First-principles data

r²SCAN gives KLiSr2F6 (space group Cmc21) a calculated least direct gap of 6.95 eV.

r²SCAN gives Li2CaB2O5 (space group P21/m) a formation energy of -2.7 eV per atom.

r²SCAN predicts that ThIrAs (space group P213) has a density of 11.88 g/cm³, a cohesive energy of 6.34 eV/atom and a states at Fermi level of 0.01 per eV per atom.

r²SCAN, on the structure from r²SCAN+rVV10 predicts that HgPt(CN)2 (space group Pmn21) has an electronic permittivity in r2SCAN of 7.15.

r²SCAN predicts that LiNiN (space group P-6m2) has a bulk modulus of 77 GPa.

r²SCAN gives Lu2YZrN4 (space group P4/mmm) a formation energy of -2.0 eV per atom.

r²SCAN gives Be(BF4)F (space group P212121) a net magnetic moment of 0.0 μB per atom.

r²SCAN+U gives Na2GeVO5 (space group P4/nmm) a spin polarisation of a current along its best direction of 0.0 %, a largest altermagnetic splitting of 0.00 eV and a mean altermagnetic splitting of 0.000 eV.

HSE06 predicts that ZnCl2 (space group P-31m) has a calculated least direct gap of 3.79 eV.

r²SCAN gives scheelite-type potassium periodate (remark: the crystal is unstable) an energy to give off O2 of -0.88 eV per molecule.

r²SCAN gives Pa2Pt2In (space group P4/mbm) a net magnetic moment of 0.0 μB per atom.

HSE06 gives LiCuS (space group P1) a volume of 15 Å³ per atom.